DFT results

Within r2SCAN, a Si dangling bond (backed by two Si and one O) with added H near the interface of HfO2/SiO2 on Si(001) (top interface SiO2/Si(001), no. 1, 0.6 Å on the Si side) (remark: one site in one model; a lower structure may be missing; the same calculation in HSE06 missed its lab check) is found to have a H binding energy for a Fermi level at the top of the Si valence band, measured from interstitial H lying 6.5 Å into the Si (positive means bound) of 2.12 eV, a binding energy with respect to the hydrogen interstitial 6.5 Å deep in the silicon (positive when bound) for a Fermi level in the middle of the silicon band gap of 2.62 eV and a binding energy EB in the n-type limit (EF at the Si CBM, reference: H interstitial 6.5 Å into the Si, positive means bound) of 2.61 eV.